First-principles data

Q: What does HSE06 on r2SCAN geometries give for an In atom (bonded to 5 O; 3.97 Å from the defect) at an O vacancy holding one H (charge +1; as H on metal; the missing O was bonded to 1 In, 1 Ga and 2 Zn; nearest metals Ga at 1.9 Å, In at 2.3 Å, Zn at 2.6 Å, Zn at 3.1 Å and In at 3.6 Å) in a-InGaZnO<sub>4</sub> (remark: such values missed their lab check, which had only other elements; a learned potential made the glass; includes a lasting rearrangement of the glass)?
A: The C_Q(¹¹⁵In) is -162 MHz.